Calculated properties

Pb7SSe4Te2 (Fmm2), In at the Pb position (In_Pb) (site 3 of 7), substituted fraction x = 1/14 | r2SCAN meta-GGA (remark: doubtful) | net spin magnetization integrated over the cell 0.000 μB | highest spin magnetic moment among all atomic sites 0.000 μB
Cd4S3Se (Cm) | HSE06 hybrid DFT | average volume per atom 26.4 Å³ per atom